Crystal & Space group & Case & Method & Remark & Result \\
\hline
monoclinic HfO$_{2}$ & - & P$_{O}$, O site in a shell of 3 Hf, mean radius 2.08 Å, charge states +5 and +4 with net moments of 0 μB and 1 μB respectively, the +4 state being metastable & HISS & it has rearranged away from the named sites; one charge is never the lowest (negative U); an unsure charge correction; this method missed its lab check & transition level above valence band (+5/+4) 3.77 eV; transition level below conduction band (+5/+4) 2.80 eV \\
TiZrPb$_{2}$O$_{6}$ & R3m & W$_{i}$ & hybrid DFT (HSE06) & a lower state may be missing; spin-orbit coupling matters here, and is left out; less sure for a partly filled d or f shell; the host's gap is unsure; this method missed its lab check & transition level above valence band (+1/0) 3.21 eV; transition level below conduction band (+1/0) 0.72 eV; transition level above valence band (0/-2) 3.26 eV; transition level below conduction band (0/-2) 0.66 eV \\
F atom occupying the N lattice site of a freestanding h-BN single layer & - & - & r2SCAN+rVV10 with spin–orbit coupling & such values missed their lab check & transition level above valence band (+2/+1) -0.60 eV; transition level relative to the vacuum level (+2/+1) -6.64 eV; transition level above valence band (+1/0) -0.37 eV; transition level relative to the vacuum level (+1/0) -6.41 eV; transition level above valence band (0/-1) 4.84 eV; transition level relative to the vacuum level (0/-1) -1.21 eV \\
LiNbO3-type TaLiO$_{3}$ & - & Ru$_{Li}$ & hybrid DFT (HSE06) & less sure for a partly filled d or f shell; the host's gap is unsure & transition level above valence band (+1/-1) 4.83 eV; transition level below conduction band (+1/-1) 0.66 eV \\